| compound | symmetry | case | functional | remark | formation energy [eV per atom] | observed |
|---|---|---|---|---|---|---|
| C18H10Cl2P2O4 | P21/c, no. 14 | - | rVV10 | - | -0.22 | - |
| fluorite-type SiO2 | Fm-3m, no. 225 | - | LDA | - | -2.11 | SiO2 (α-quartz, P3121): formation enthalpy = -911 kJ/mol (298 K) |
| IrMoSi | P-62m, no. 189 | - | PBEsol | - | -0.51 | - |
| MgMnCu2N | P4/mmm | - | LDA | doubtful: it includes the strain energy of another functional's geometry | 0.04 | - |
| Mo3Nb2Ta | I4/mmm, no. 139 | I4/mmm-type order, 67% pairs of dissimilar atoms | PET-OMat-S (machine-learned potential) | - | -0.12 | - |
| AlIn5P4Sb2 | P3m1, no. 156 | - | PBEsol | - | -0.15 | - |
| AlCu4Mg3 | I4/mmm, no. 139 | - | PBEsol+D3(BJ) | doubtful: it includes the strain energy of another functional's geometry | -0.13 | - |
| In2C3P6 | Cmmm, no. 65 | - | PBEsol | doubtful: it relaxed to a cell whose proportions differ from the given one's by over 8% | 0.70 | - |
| Ga2In2NAs3 | P3m1, no. 156 | - | HSE06 | doubtful: it includes the strain energy of another functional's geometry | -0.04 | - |
| TaOBr2I | C2/m, no. 12 | - | LDA | doubtful: it includes the strain energy of another functional's geometry | -1.82 | - |
| Pd7Ge | Fm-3m, no. 225 | - | OFR2 | - | -0.19 | - |
| Hf4CO2N | P4/mmm, no. 123 | - | MACE-MPA-0 (machine-learned potential) | - | -1.90 | - |
| Hg3Be5S7Se | P3m1 | - | BEEF-vdW | doubtful: it includes the strain energy of another functional's geometry | -0.52 | - |
| BiAuSr | P-6m2, no. 187 | - | rSCAN | doubtful: it includes the strain energy of another functional's geometry | -0.79 | - |
| stannite SnMnCu2S4 | - | - | WC | doubtful: it includes the strain energy of another functional's geometry | -0.41 | - |
| CrNb2Ta2N5 | P-6m2, no. 187 | - | r2SCAN | - | -1.12 | - |
| Hf3Si3N8 | C2, no. 5 | - | PET-MAD-S 1.6+D3(BJ) (machine-learned potential) | - | -1.46 | - |
| InSbF6 | R-3, no. 148 | - | SevenNet-l3i5 (machine-learned potential) | - | -2.30 | - |
| PbTiBa2O6 | P4/mmm, no. 123 | - | MACE-MPA-0 (machine-learned potential) | - | -2.49 | - |
| Ba2AuP | R3m | - | r²SCAN+D4 | - | -1.00 | - |
| Ag2MnMgCs2S4 | C222, no. 21 | - | PBEsol | - | -0.86 | - |
| GaCoMoC | P-6m2, no. 187 | - | PBEsol | - | -0.13 | - |
| Pt2SeO | P4/mmm, no. 123 | - | TPSS | doubtful: it includes the strain energy of another functional's geometry | 0.46 | - |
| AgMg2Sr | Cmcm, no. 63 | - | r2SCAN | - | -0.21 | - |